Simulation summary

transition-state theory on r²SCAN+rVV10 run on vitreous Nb2O5, reaction Nb-O + NH3 → Nb-NH2 + H-O of one molecule with one Nb-O bond, one bond selected for low E_product, r = 1.86 Å, θ(Nb–O–Nb) = 110°, nearest neighbors of attacked Nb: 5 O, of leaving O: 2 Nb (remark: not checked against measurements; a learned potential made the glass; other bonds change too; the attacked bond doesn't fully break; no tunnelling or back reaction) finished: log10 of the pre-exponential factor in s⁻¹ at 25 °C, including the zero-point contribution = 14.7, log10 of the pre-exponential factor in s⁻¹ at 400 °C, including the zero-point contribution = 13.4, log10 of the pre-exponential factor in s⁻¹ at 900 °C, including the zero-point contribution = 13.1
transition-state theory on r²SCAN+rVV10 run on amorphous In2O3, reaction In-O + NH3 → In-NH2 + H-O of one molecule with one In-O bond, at one 2.16 Å bond picked as typical, with the attacked In bonded to 6 O, and the leaving O to 4 In at angles of 100°, 110° and 127° to the bond (remark: not checked against measurements; a learned potential made the glass; other bonds change too; includes the molecule's move from another atom, where it may react more easily; no tunnelling or back reaction) finished: log10 of the pre-exponential factor in s⁻¹ at 25 °C, including the zero-point contribution = 15.2, log10 of the pre-exponential factor in s⁻¹ at 400 °C, including the zero-point contribution = 14.0, log10 of the pre-exponential factor in s⁻¹ at 900 °C, including the zero-point contribution = 13.6
transition-state theory on r²SCAN+rVV10 run on vitreous ZnSnO3, reaction Sn-O + NH3 → Sn-NH2 + H-O of one molecule with one Sn-O bond, for one 2.03 Å Sn–O linkage taken as typical, its attacked Sn having 6 bonds to O and its outgoing O having 1 to Zn and 2 to Sn, at 106° and 128° to the linkage (remark: not checked against measurements; a learned potential made the glass; other bonds change too; includes the molecule's move from another atom, where it may react more easily; rough, as the saddle's unstable mode wasn't resolved; a higher saddle may lie on the way; no tunnelling or back reaction) finished: log10 of the pre-exponential factor in s⁻¹ at 25 °C, including the zero-point contribution = 14.3, log10 of the pre-exponential factor in s⁻¹ at 400 °C, including the zero-point contribution = 13.7, log10 of the pre-exponential factor in s⁻¹ at 900 °C, including the zero-point contribution = 13.5
transition-state theory on r²SCAN+rVV10 run on silicon-rich hydrogenated amorphous silicon nitride (SiN:H) with 13% H (modelled as Si52N56H16), reaction Si-H + HCl → Si-Cl + H2 of one molecule with one Si-H bond, at one 1.49 Å bond picked as typical, with the attacked Si bonded to 1 H, 1 N and 2 Si, and the leaving H to 1 Si (remark: not checked against measurements; the glass is a bond-switching model; no tunnelling or back reaction) finished: log10 of the pre-exponential factor in s⁻¹ at 900 °C, including the zero-point contribution = 12.7
transition-state theory on r²SCAN+rVV10 run on SiO2 (amorphous, ordinary density, from bond switching), reaction Si-O + H2 → Si-H + H-O of one molecule with one Si-O bond, one bond selected for low E_product, r = 1.64 Å, θ(Si–O–Si) = 143°, nearest neighbors of attacked Si: 4 O, of leaving O: 2 Si (remark: not checked against measurements; the glass is a bond-switching model; no tunnelling or back reaction) finished: log10 of the pre-exponential factor in s⁻¹ at 900 °C, including the zero-point contribution = 8.8
transition-state theory on r²SCAN+rVV10 run on vitreous GeSe, reaction Ge-Ge + HCl → Ge-Cl + H-Ge of one molecule with one Ge-Ge bond, at one representative 2.47 Å bond, attacked Ge coordinated to 2 Se and 2 Ge, leaving Ge coordinated to 2 Se and 2 Ge at 91°, 102° and 151° to that bond (remark: not checked against measurements; a learned potential made the glass; the highest of 2 saddles; a higher saddle may lie on the way; no tunnelling or back reaction) finished: log10 of the pre-exponential factor in s⁻¹ at 25 °C, including the zero-point contribution = 13.1, common logarithm of the rate constant in s⁻¹ at T = 400 °C, given a molecule neighboring the bond = -2.1, log₁₀ k_eff (effective rate per bond in s⁻¹, equilibrium with 1 bar gas, 400 °C) = -6.0, log10 of the pre-exponential factor in s⁻¹ at 400 °C, including the zero-point contribution = 12.7, common logarithm of the rate constant in s⁻¹ at T = 900 °C, given a molecule neighboring the bond = 4.1, log₁₀ k_eff (effective rate per bond in s⁻¹, equilibrium with 1 bar gas, 900 °C) = -0.7
transition-state theory on r²SCAN+rVV10 run on amorphous HfAl2O5, reaction Hf-O + NH3 → Hf-NH2 + H-O of one molecule with one Hf-O bond, at one 1.96 Å bond picked for a low product, with the attacked Hf bonded to 6 O, and the leaving O to 2 Hf at an angle of 139° to the bond (remark: not checked against measurements; a learned potential made the glass; other bonds change too; includes the molecule's move from another atom, where it may react more easily; leaves out any barrier to the bond's final parting; no tunnelling or back reaction) finished: log10 of the pre-exponential factor in s⁻¹ at 25 °C, including the zero-point contribution = 15.1, log10 of the pre-exponential factor in s⁻¹ at 400 °C, including the zero-point contribution = 13.9, log10 of the pre-exponential factor in s⁻¹ at 900 °C, including the zero-point contribution = 13.6
transition-state theory on r²SCAN+rVV10 run on amorphous SiO2 with one OH group to six Si (modelled as Si36O75H6), reaction Si-O + H2S → Si-SH + H-O of one molecule with one Si-O bond, at one 1.61 Å bond picked for a low product, with the attacked Si bonded to 4 O, and the leaving O to 2 Si at an angle of 141° to the bond (remark: not checked against measurements; the glass is a bond-switching model; no tunnelling or back reaction) finished: log10 of the pre-exponential factor in s⁻¹ at 900 °C, including the zero-point contribution = 12.7